Simulation summary

A neutral Cd monovacancy (VCd) in Ba2CdP2 (Cmc21) was studied in r2SCAN meta-GGA, where its change in total cell magnetization due to one vacancy equals 0.92 μB.